Compound & Symmetry & Functional & Result \\
\hline
Re$_4$LaGeSi & Amm2, No. 38 & r2SCAN meta-GGA & shortest Re–Si distance 2.52 Å; nearest-neighbour Re–Re distance 2.55 Å; shortest Ge–Si distance 2.59 Å; shortest La–Ge distance 3.22 Å \\
PtLaSi & P2$_1$3, No. 198 & r2SCAN meta-GGA & shortest Pt–Si distance 2.36 Å; shortest La–Si distance 3.14 Å \\